Calculated properties

the gas-phase dissociative ionization e⁻ + SnCl2(thf) → SnCl(thf)⁺ + Cl + 2 e⁻ (thf: tetrahydrofuran) was studied in ωB97M-V//ωB97X-D3(BJ) (remark: not checked against measurements), where its E_th (thermochemical, 0 K) equals 10.03 eV.
Within B2GP-PLYP-D3(BJ)//ωB97X-D3(BJ), the gas-phase electron-impact dissociative ionization e + Ni(OH)₂ → Ni(OH)⁺ + OH + 2e (remark: not checked against measurements) is found to have an E_th (thermochemical, 0 K) of 12.49 eV.
the gas-phase DEA reaction CI₂ + e⁻ → CI⁻ + I was studied in r²SCAN-D4//ωB97X-D3(BJ) (remark: not checked against measurements), where its E_th (thermochemical, 0 K) equals 0.27 eV.
dissociative ionization of gaseous BFI₂ into BFI + I⁺ + 2 e⁻ by electron impact was studied in r²SCAN-D4//ωB97X-D3(BJ) (remark: not checked against measurements), where its E_th (thermochemical, 0 K) equals 13.67 eV.
the gas-phase dissociative electron attachment e⁻ + MoMe6 → MoMe5 + CH3⁻ was studied in B2GP-PLYP-D3(BJ)//ωB97X-D3(BJ) (remark: not checked against measurements), where its E_th (thermochemical, 0 K) equals 1.10 eV.
the gas-phase dissociative electron attachment e⁻ + Hf(tBu)(OMe)3 → Hf(OMe)3⁻ + tBu was studied in r²SCAN-D4//ωB97X-D3(BJ) (remark: not checked against measurements), where its E_th (thermochemical, 0 K) equals 2.39 eV.
Within CCSD(T)//ωB97X-D3(BJ), the gas-phase dissociative ionization e⁻ + BeI → Be + I⁺ + 2 e⁻ (remark: not checked against measurements) is found to have an E_th (thermochemical, 0 K) of 12.42 eV.
Os–H bond cleavage on electron attachment to gas-phase OsH giving H⁻ and neutral Os was studied in r²SCAN-D4//ωB97X-D3(BJ) (remark: not checked against measurements), where its E_th (thermochemical, 0 K) equals 2.09 eV.
Within B2GP-PLYP-D3(BJ)//ωB97X-D3(BJ), the gas-phase DEA reaction MoSCl₄ + e⁻ → MoCl₄⁻ + S (remark: not checked against measurements) is found to have an E_th (thermochemical, 0 K) of 0.73 eV.
the gas-phase ion-pair formation e⁻ + MgMe → Mg⁺ + CH3⁻ + e⁻ was studied in PBE0-D3(BJ)//ωB97X-D3(BJ) (remark: not checked against measurements), where its E_th (thermochemical, 0 K) equals 8.76 eV.
Within r²SCAN-D4//ωB97X-D3(BJ), the electron-induced heterolytic cleavage IrCl(CO)₂ → Ir(CO)₂⁺ + Cl⁻ in the gas phase (remark: not checked against measurements; a ground state's spin is unsure) is found to have an E_th (thermochemical, 0 K) of 9.12 eV.
Within ωB97M-V//ωB97X-D3(BJ), electron ionization of gaseous IrF(CO)₃ with neutral loss of IrF(CO)₂ to leave CO⁺ and 2 free electrons (remark: not checked against measurements) is found to have an E_th (thermochemical, 0 K) of 15.60 eV.
the gas-phase dissociative ionization e⁻ + Ru(CO)3(PMe3) → Ru(CO)3⁺ + PMe3 + 2 e⁻ was studied in r²SCAN-D4//ωB97X-D3(BJ) (remark: not checked against measurements), where its E_th (thermochemical, 0 K) equals 9.93 eV.
dissociative ionization of gaseous GeH₂F₂ into GeH₂F + F⁺ + 2 e⁻ by electron impact was studied in CCSD(T)//ωB97X-D3(BJ) (remark: not checked against measurements), where its E_th (thermochemical, 0 K) equals 22.93 eV.
the gas-phase electron-impact dissociative ionization e + Ru(OH)₂ → Ru(OH)⁺ + OH + 2e was studied in B2GP-PLYP-D3(BJ)//ωB97X-D3(BJ) (remark: not checked against measurements), where its E_th (thermochemical, 0 K) equals 11.62 eV.
the gas-phase dissociative electron attachment e⁻ + NI2 → NI + I⁻ was studied in B2GP-PLYP-D3(BJ)//ωB97X-D3(BJ) (remark: not checked against measurements), where its E_th (thermochemical, 0 K) equals -1.64 eV.
the gas-phase ion-pair formation e⁻ + NbCl4(NCO) → NbCl3(NCO)⁺ + Cl⁻ + e⁻ was studied in ωB97M-V//ωB97X-D3(BJ) (remark: not checked against measurements), where its E_th (thermochemical, 0 K) equals 6.92 eV.
the gas-phase ion-pair formation e⁻ + GeH2(SMe2) → GeH(SMe2)⁺ + H⁻ + e⁻ was studied in CCSD(T)//ωB97X-D3(BJ) (remark: not checked against measurements), where its E_th (thermochemical, 0 K) equals 8.53 eV.
the gas-phase dissociative electron attachment e⁻ + Se(SMe)2 → Se(SMe)⁻ + SMe was studied in CCSD(T)//ωB97X-D3(BJ) (remark: not checked against measurements), where its E_th (thermochemical, 0 K) equals 0.24 eV.
the gas-phase dissociative ionization e⁻ + Ti(NH2)(NMe2)2 → Ti(NH2)(NMe2) + NMe2⁺ + 2 e⁻ was studied in r²SCAN-D4//ωB97X-D3(BJ) (remark: not checked against measurements; a structure keeps a stray imaginary mode; a ground state's spin is unsure; the ion is taken intact, though it has a lower isomer), where its E_th (thermochemical, 0 K) equals 12.05 eV.
Within r²SCAN-D4//ωB97X-D3(BJ), the gas-phase dissociative ionization e⁻ + Se(SiMe3)Cl → SeCl + SiMe3⁺ + 2 e⁻ (remark: not checked against measurements) is found to have an E_th (thermochemical, 0 K) of 9.51 eV.
Within r²SCAN-D4//ωB97X-D3(BJ), the gas-phase dissociative ionization e⁻ + ZnHEt → ZnH⁺ + C2H5 + 2 e⁻ (remark: not checked against measurements) is found to have an E_th (thermochemical, 0 K) of 10.72 eV.
Within ωB97M-V//ωB97X-D3(BJ), the gas-phase dissociative ionization e⁻ + Ge(dmamp)2 → Ge(dmamp)⁺ + dmamp + 2 e⁻ (dmamp: 1-dimethylamino-2-methyl-2-propoxo) (remark: not checked against measurements) is found to have an E_th (thermochemical, 0 K) of 9.31 eV.
Within ωB97M-V//ωB97X-D3(BJ), the gas-phase dissociative ionization e⁻ + i-C4H10 → iPr⁺ + CH3 + 2 e⁻ (parent molecule: isobutane) is found to have an E_th (thermochemical, 0 K) of 10.93 eV.